Simulation summary

| Compound | Symmetry | Functional | Calculated band gap [eV] |
|---|---|---|---|
| C3 In2 N6 | C2/m, no. 12 | r²SCAN | 1.4 |